First-principles data

SiMeCl3 adsorbed on fluorinated α-Al2O3(0001), with 15.3 bridging F per nm², molecular adsorbate, areal density 0.73 nm⁻²; r2SCAN+rVV10 (remark: not checked against measurements); adsorption energy (negative if bound) -0.33 eV
AlEt3 adsorbed on Si(111), with one H on each top Si atom, molecular adsorbate, areal density 0.87 nm⁻²; RPBE-D3//r2SCAN+rVV10 (remark: not checked against measurements; counts from the monomer, though the vapour can be largely dimers); adsorption energy (negative if bound) -0.57 eV